{"compound": "Ru diffusion along the Σ5 (210)[001] symmetric tilt grain boundary in fcc Rh", "method": "PBEsol", "remark": "the same calculation in r2SCAN missed its lab check; not relaxed in its magnetic state", "energy of the pair of substitutional Ru and a vacancy on Rh sites above the most stable state of Ru there [eV]": 1.26}